| Compound | System | Method | Remark | Result |
|---|---|---|---|---|
| amorphous oxide with a metal composition of In:Ga:Zn = 3:1:1 | In atom (neighbours O at 2.05, 2.08, 2.09 and 2.22 Å; H at 2.02 Å; nearest metal Zn at 3.15 Å; 2.02 Å from the defect) at an O vacancy holding one H (charge +1; as H on metal; the missing O was bonded to 4 In; nearest metals In at 2.1 Å, In at 2.3 Å, In at 2.3 Å, In at 2.5 Å and In at 3.1 Å) | r2SCAN ΔSCF | not checked against measurements; a learned potential made the glass; without the cell's charged background, about 0.2 eV higher per unit of positive charge | E<sub>B</sub>(In 3d) − ⟨E<sub>B</sub>(In 3d, defect-free film)⟩ 0.17 eV |
| a-Al<sub>2</sub>O<sub>3</sub>-coated a-InGaZn<sub>4</sub>O<sub>7</sub> | In atom (bonded to 6 O at 2.13 to 2.31 Å; bonded to the added O; 0.7 Å into the amorphous InGaZn4O7 from the interface) at interstitial O (charge 0; 1.4 Å into the amorphous Al2O3 from the interface) in a stack | r2SCAN ΔSCF on HSE06 geometries | atoms' shifts narrowly missed their lab check; one small model of the interface; includes a wider rearrangement of the stack; atoms move off their sites | E<sub>B</sub> − ⟨E<sub>B</sub>⟩ for In 3d (average taken inside the amorphous InGaZn<sub>4</sub>O<sub>7</sub> without the defect) 0.40 eV |